First-principles data

Q: What does DFT (r2SCAN) give for N-decorated O vacancy near the interface of amorphous HfO$_{2}$ on amorphous In$_{2}$O$_{3}$ (5.4 Å into the amorphous HfO2 from interface 1) (remark: one site in one model; shallow levels aren't counted; the passivant doesn't stay bonded at the defect; the defect moves or rebonds away from this site; a nearby site is lower; a lower state of another sort isn't counted; includes a wider rearrangement of the stack; a more oxidized form may be more stable)?
A: The q(E$_{F}$ = E$_{VBM}$), a-In$_{2}$O$_{3}$ is 5 e.